DFT results

We ran HSE06 ΔSCF on r²SCAN geometries on a Ga atom (with a share of the trapped electrons; neighbours O at 1.88, 1.90 and 1.96 Å; nearest metal Zn at 2.51 Å; 1.62 Å from the defect) at an O vacancy (charge 0; the missing O was bonded to 2 In, 1 Ga and 1 Zn; nearest metals Ga at 1.6 Å, Zn at 1.7 Å, In at 2.5 Å, In at 3.2 Å and Ga at 3.8 Å) in low-density non-crystalline InGaZnO₄ (mass density 5.24 g/cm³) (remark: not checked against measurements; a learned potential made the glass) and found that its Ga 2p BE shift vs. mean Ga BE of the defect-free film is -0.75 eV.